Calculated properties

Formula; Case; Theory; Remark; ⟨ΔE_B⟩ of Zr 3d (initial state, zero at the mean line inside the amorphous ZrO2) [eV]; min. initial-state Zr 3d CLS (vs. a-ZrO2 interior average) [eV]; Maximum initial-state Zr 3d core-level shift relative to the mean line inside the amorphous ZrO2 [eV]
a-ZrO2 on a-Al2O3; model's 3 Zr atoms bonded to eight O in the amorphous ZrO2 in a stack; PBEsol on HSE06 geometries; "atoms' shifts narrowly missed their lab check; one small model of the interface"; 0.22; 0.07; 0.36